Calculations on Ga on the Mg site neighboring Ti on the Mg site (Ga_Mg–Ti_Mg) in MgO [Fm-3m] (charge -1, spin 1, about C2v symmetry, nucleus: Mg with 6 O at 2.10 to 2.15 Å, 2.87 Å from the atom with the most spin, mean of 4 alike) with r2SCAN on HSE06 geometries (remark: the isotropic part lacks core polarization) yield a ²⁵Mg Fermi contact term a_iso of 0.39 MHz and an anisotropic ²⁵Mg hyperfine coupling constant b (A∥ = a + 2b) of -0.25 MHz.

With DD-PBE0 on r2SCAN geometries, we obtain for an extra Ta atom in OSG (SiCOH) in which one quarter of the bridges are CH₂ (net charge 0, mean of the cells) (remark: not checked against measurements; the glass is a bond-switching model; a lower path may be missing) an energy barrier to migrate 10 Å from the most stable site of 3.68 eV.

Calculations on Cu on the Ga site neighboring N on the As site (Cu_Ga–N_As) in zinc-blende GaAs [F-43m] (lowest-energy configuration for each charge state) with HSE06 yield a ΔE^f (q = -2, EF = Ev, hydrostatic, ΔV/V0 = -1.5%) of -230 meV, a ΔE^f (q = -2, EF = Ev, hydrostatic, ΔV/V0 = +1.5%) of 215 meV, an E_f(ε) − E_f(0) for charge state q = -2 with EF at the VBM, biaxial strain ε = -2% in the (001) plane, most favorable orientation of -534 meV, an E_f(ε) − E_f(0) for charge state q = -2 with EF at the VBM, biaxial strain ε = +2% in the (001) plane, most favorable orientation of 36 meV, an E_form(ε = -1%) − E_form(ε = 0), uniaxial σ ∥ [110], q = -2, EF = EV, lowest-energy orientation of -215 meV and an E_form(ε = +1%) − E_form(ε = 0), uniaxial σ ∥ [110], q = -2, EF = EV, lowest-energy orientation of 3 meV.

With r2SCAN-D4/SMD//B3LYP-D4 with 12 explicit outer waters, we obtain for the aqueous equilibrium [Ce(H2O)8]³⁺ + NCS⁻ ⇌ [Ce(NCS)(H2O)7]²⁺ + H2O (ligand, in any protonation state: thiocyanate) (remark: the same calculation in ωB97M-V/SMD missed its lab check; the method's mean absolute error on like measurements is 2.9 log units; Ce's f orbital was held fixed, which can move it by several kJ/mol) a log stability constant (log₁₀ K) at 25 °C of 1.5.

With harmonic transition-state theory on optB88-vdW//rev-vdW-DF2, we obtain for the reaction Ru(PhEt)(chd)* + O* → Ru(cyclo[C(CHCH3)CHCHCHCHCH])(chd)* + OH* on Ru(0001) (PhEt: ethylbenzene, chd: 1,3-cyclohexadiene) (remark: the same calculation in rev-vdW-DF2 missed its lab check on barriers; an adsorbate's ring lies on the surface, and has nearly left its metal) a log10 kb (s⁻¹ per site, unit coverages) at 300 °C of -14.6.

Calculations on Pd on the Ga site (Pd_Ga) in β-Ga₂O₃ (charge 0, spin 1/2, on the Ga site with 6 O at a mean 2.00 Å, about C1 symmetry, nucleus: Ga with 6 O at 1.89 to 2.10 Å, 3.08 Å from the atom with the most spin) with PBEsol on HSE06 geometries yield a CQ(⁶⁹Ga) of -9.28 MHz and a Voronoi spin population of the atom of 0.001 electrons.

Calculations on V_O near an interface of Hf₀.₅Zr₀.₅O₂/SiO₂/Si(001) (2.7 Å into the amorphous SiO2 from interface 2, the first interface of SiO2 with Hf0.5Zr0.5O2, at a site bonded to 2 Si, Fermi level at the VBM of Si, against O2 molecules) with HSE06 (remark: one site in one model; not checked against measurements) yield a formation energy for a defect charge of 0 of 5.30 eV.

With r2SCAN+rVV10, we obtain for the band of the bend of OH bonded to Si (the higher in wavenumber of 2 such; one mode per cell) at the reacting site after the step O-SiH2I* + H2O → O-SiH2(OH)* + HI (earlier: SiH2I2 binds at O-H and loses I as HI) on hydroxylated (101) face of α-cristobalite SiO₂ with 4.9 OH nm⁻² present as single silanols (cell covering 1.6 square nanometres) (remark: not checked against measurements; the product may have lower forms) an infrared intensity I⊥ (per cell, field perpendicular to the surface plane) of 3.8 km/mol.

Calculations on the gas-phase dissociative ionization e⁻ + PMe2(NiPr2) → PMe2 + NiPr2⁺ (rearranged) + 2 e⁻ with B2GP-PLYP-D3(BJ)//ωB97X-D3(BJ) (remark: not checked against measurements) yield a thermochemical reaction threshold ΔE(0 K) of 7.47 eV.

Calculations on the etch step (*Ge)(*Si)(*SiCl)GeCl + Cl(g) → (*Ge)(*SiCl)GeCl2 + *Si• (Cl• breaking the Ge-Si back bond, from the Ge side) on Si₀.₅Ge₀.₅(100)-(2×1) with one Cl per dimer atom (at a site where one Ge atom starts bonded to Cl at 2.16, Si at 2.41, Si at 2.47, Ge at 2.44 Å, 1.22 nm² cell) with rev-vdW-DF2//r2SCAN+rVV10 (remark: not checked against measurements; one random arrangement of the alloy; without the halogen atom's spin-orbit coupling) yield an adsorption energy E_ads prior to reaction, with negative values for exothermic adsorption of -0.42 eV.

Calculations on an ordered monolayer of the sulfonic acid C18H38O3S (R-SO3H → RSO3* + ½ H2, R = octadecyl) on pristine Pt(111) with rev-vdW-DF2 (remark: not checked against measurements; a small difference, which magnifies errors; at one density or more, includes a rearrangement of the surface) yield a reaction energy per additional molecule as coverage goes from 3.75 to 4.28 nm⁻² (negative if favourable) of -2.3 eV and a reaction energy per additional molecule as coverage goes from 4.28 to 5.00 nm⁻² (negative if favourable) of -0.7 eV.

With r2SCAN + one-dimensional multiphonon theory with HSE06 coupling, we obtain for Ge on the Zn site (Ge_Zn) in cubic ZnS (μ_tot(q = +1) = 1 μB, μ_tot(q = 0) = 0 μB) (remark: other routes probably dominate; such values missed their lab check badly, and real capture can be far faster) a direct non-radiative multiphonon capture cross-section for holes at room temperature, defect initially in charge state 0 of 2.7e-20 cm².